First-principles data

[ωB97X-D3(BJ)] gaseous YH(NEtMe)2⁺, doublet, rearranged, cation of: bis(ethylmethylamido)hydridoyttrium: closest Y-H distance = 1.965 Å, closest Y-N distance = 2.065 Å